DFT results

Y3Se (R-3m) / r2SCAN+rVV10 / magnetization M 0.0 μB/atom